DFT results

| Formula | Symmetry | Case | Functional | Remark | Result |
|---|---|---|---|---|---|
| orthorhombic La$_2$Pd$_4$Ga$_3$Si | C222 | neutral Si antisite on the Ga site (4-fold site), 30-atom supercell | rev-vdW-DF2 | - | density of states within about 0.4 eV of the Fermi energy 0.574 states/eV per atom |
| Sr2CuO3 | Immm | Cl substituting for O (next to 2 Cu), 1 in 15 | HISS | doubtful: the cell isn't fully relaxed | density of states within about 0.4 eV of the Fermi energy 0.002 states/eV per atom |
| tetragonal Ti$_2$PdZn(100) surface | I4/mmm | film 5.8 angstroms in thickness | PBEsol | - | vacuum work function 4.07 eV |
| tetragonal Mg$_2$Sc$_2$RhAg$_3$ | I4/mmm | - | LDA | - | density of states within about 0.4 eV of the Fermi energy 0.577 states/eV per atom; ΔE$_{mix}$ vs. P4/mmm Sc$_4$RhAg$_3$ and P4/mmm Mg$_4$RhAg$_3$ -20.83 meV atom⁻¹ |
| trigonal Rb$_2$Sb$_2$Al$_2$O$_7$(10-11) surface | P-3m1 | film 12.7 angstroms in thickness | MVS | - | VBM depth below vacuum 5.04 eV |
| hexagonal Ti$_4$SbN$_2$S(11-20) surface | P-6m2 | film 7.9 angstroms in thickness | r2SCAN+D3(BJ) | - | vacuum work function 3.81 eV |
| monoclinic Ta$_{10}$Nb | C2/m | - | HSE12s | - | calculated E$_{gap}$ 0.00 eV |
| Ti3Mo2Zn | P4/mmm | - | r2SCAN+SOC | doubtful: the average over energy may be far from the value at the Fermi level itself, and can even change the other way | density of states within about 0.2 eV of the Fermi energy 1.128 states/eV per atom |
| orthorhombic CoNi$_3$(100) surface | Imm2 | film 3.7 angstroms in thickness | MEAM (force field) | - | surface formation energy 1.95 J m⁻² |
| tetragonal NaAgIn$_2$Te$_4$ | I-42m | - | HSE06 | - | calculated E$_{gap}$ 1.06 eV |
| Sc2GeO5 | C2/c | neutral O vacancy (site 7 of 8), 48-atom cell, from the pure elements | PBEsol | - | energy of formation 6.62 eV |
| L12 MnNi$_3$ | Pm-3m | Ni-site Ru, 1/24 substitution | MACE-MPA-0 (machine-learned potential) | - | substitutional energy 0.58 eV |
| tetragonal ScNiCu | I4mm | - | PBEsol+DMFT | - | largest long-lived d-shell local moment in the paramagnetic state 0.102 μ_B; maximum instantaneous local moment of a d shell 0.977 μ_B; mass enhancement m*/m 1.175 |
| hexagonal Hf$_3$IrAl$_3$Si$_2$(10-10) surface | P-62m | film 17.0 angstroms in thickness | HSE06 | - | calculated E$_{gap}$ 0.00 eV |
| RbSe | P31m | Cs substituting for Rb (site 1 of 2), 1 in 18 | r2SCAN | - | substitutional energy 0.01 eV |
| Zr2GaC | R3m | Ge substituting for Ga, 1 in 7 | PBEsol | - | substitutional energy -0.52 eV |